First-principles data

## wurtzite beryllium monoxide in No. 186, substitutional B impurity at the Be site, charge -1, B relaxed off the site, no free-carrier scattering, 1e20 defects/cm³
PBEsol (partly with r2SCAN force constants) + T-matrix and Boltzmann transport results
remark: the same calculation in r2SCAN missed its lab check on dopants that give free carriers; the defect's scattering is probably a little low
mean defect-induced phonon scattering rate at 3 THz: 4.9 ns⁻¹
mean defect-induced phonon scattering rate at 4 THz: 27 ns⁻¹
mean defect-induced phonon scattering rate at 6 THz: 150 ns⁻¹
mean defect-induced phonon scattering rate at 8 THz: 130 ns⁻¹
mean defect-induced phonon scattering rate at 12 THz: 160 ns⁻¹
mean defect-induced phonon scattering rate at 16 THz: 160 ns⁻¹